DFT results

NpSb (space group Fm-3m) by hybrid DFT (HSE06) => average DOS within approximately ±0.2 eV of the Fermi level 0.818 states/eV per atom, spin polarisation near the Fermi level 80.86 %, maximum spin magnetic moment on a single atom 3.561 μ_B [experiment: ordered moment 2.5 μB (NaCl type, for Np)]
(110) SrWGaO5 surface (space group C2/c), 10.3-Å-thick slab by hybrid DFT (HSE06) => average DOS within approximately ±0.2 eV of the Fermi level 0.166 states/eV per atom
CaPd2Au4 (space group I4/mmm) by r2SCAN-L => average DOS within approximately ±0.2 eV of the Fermi level 0.338 states/eV per atom
Ta3W2Mo, (100) slab, thickness ≈ 8 Å, indices referred to the ordered cell, Ru substituted for the outermost W by MS0 => average DOS within approximately ±0.2 eV of the Fermi level 0.934 states/eV per atom
(110) Ti3W2Zn surface (space group P4/mmm), 4.5-Å-thick slab by HSEsol => average DOS within approximately ±0.2 eV of the Fermi level 0.946 states/eV per atom
(110) ZrRhCuIn surface (space group F-43m), 9.1-Å-thick slab by hybrid DFT (HSE06) => average DOS within approximately ±0.2 eV of the Fermi level 0.488 states/eV per atom
TiCo3Al2 (space group P4/mmm) by TM => average DOS within approximately ±0.2 eV of the Fermi level 0.429 states/eV per atom, spin polarisation near the Fermi level 74.55 %, maximum spin magnetic moment on a single atom 0.528 μ_B
(100) MoPtNi2 surface (space group I-4m2), 7.3-Å-thick slab by DFT (r2SCAN) (remark: doubtful: the average over energy may be far from the value at the Fermi level itself, and can even change the other way) => average DOS within approximately ±0.2 eV of the Fermi level 0.925 states/eV per atom
Sc4Au3Sn (space group R-3m) by MS1 => average DOS within approximately ±0.2 eV of the Fermi level 0.507 states/eV per atom
(010) CsKPt2O4 surface (space group Amm2), 10.2-Å-thick slab by DFT (r2SCAN) => average DOS within approximately ±0.2 eV of the Fermi level 0.519 states/eV per atom
Nb5S2 (space group I4/mmm), (110) surface, 11.8 Å film by SCAN+rVV10 => average DOS within approximately ±0.2 eV of the Fermi level 0.766 states/eV per atom
Ti3AgTe6 (space group R-3) by HSE12s => average DOS within approximately ±0.2 eV of the Fermi level 0.400 states/eV per atom